Computed values

PBEsol predicts that Ti6O (space group P-31m) (ε_biax = +2% in the (11-20) plane) (remark: without LO-TO splitting) has a highest phonon wavenumber at q = 0 (without LO–TO splitting) of 517 1/cm.